First-principles data

Q: What does r²SCAN+rVV10 with HSE06 band edges give for an Al (110)/cubic La2O3 (110) Schottky contact (remark: this method failed a lab check: a barrier's change between two metals on one substrate)?
A: The electron Schottky barrier is 0.419 eV and the hole Schottky barrier is 4.49 eV.